DFT results

We ran PET-OMat-S (machine-learned potential) on neutral Co_B in orthorhombic CoFe7B4 in No. 38 (36-atom cell, μi = μi(pure element)) and found that its formation energy E_f is 2.1 eV. When neutral V_Se (site 5 of 6) in trigonal Ga8TeSe6S in No. 156 (48-atom cell, μi = μi(pure element)) is calculated with SCAN+rVV10 (remark: doubtful: it includes the strain energy of another functional's geometry), the formation energy E_f is 3.1 eV. When neutral V_O (site 4 of 4) in monoclinic NbTaK2O6 in No. 8 (30-atom cell, μi = μi(pure element)) is calculated with SOGGA (remark: doubtful: it includes the strain energy of another functional's geometry), the formation energy E_f is 5.7 eV. We ran DFT-r2SCAN on neutral H_i in tetragonal CuRh4Sr2Sb3 in No. 115 (30-atom cell, μi = μi(pure element)) and found that its formation energy E_f is -0.2 eV. When a neutral Ni vacancy in ScNiF5 in C2/c (28-atom cell, from the pure elements) is calculated with r²SCAN+rVV10 (remark: not the ground state; doubtful: the run may have ended in a false, metastable or unconverged electronic or spin state), the formation energy E_f is 6.3 eV. We ran MACE-MPA-0 (machine-learned potential) on neutral V_Zn (next to 4 S) in tetragonal Zn3Cd3S4Se2 in No. 115 (24-atom cell, μi = μi(pure element)) and found that its formation energy E_f is 3.6 eV. When neutral V_Ir (site 2 of 3) in orthorhombic CuIr3La4 in No. 25 (32-atom cell, μi = μi(pure element)) is calculated with DFT-r2SCAN, the formation energy E_f is 1.1 eV. When neutral La_i in triclinic La6Ge2Te3S in No. 2 (36-atom cell, μi = μi(pure element)) is calculated with DFT-HSE06 (remark: doubtful: it includes the strain energy of another functional's geometry), the formation energy E_f is 3.7 eV. When neutral Pt_Ir in monoclinic Al5PtCo2Ir2 in No. 12 (30-atom cell, μi = μi(pure element)) is calculated with BLYP (remark: doubtful: it includes the strain energy of another functional's geometry), the formation energy E_f is 0.2 eV. When neutral H_i in rhombohedral Cd7S6Se in No. 160 (42-atom cell, μi = μi(pure element)) is calculated with DFT-HSE06 (remark: doubtful: it includes the strain energy of another functional's geometry), the formation energy E_f is 2.0 eV. We ran GAM on a neutral Sr vacancy in SrIrZnGa in R3m (32-atom cell, from the pure elements) (remark: doubtful: it includes the strain energy of another functional's geometry) and found that its formation energy E_f is 1.5 eV. We ran DFT (LDA) on neutral Se_Sb in monoclinic SbSeCl in No. 11 (24-atom cell, μi = μi(pure element)) and found that its formation energy E_f is 1.8 eV.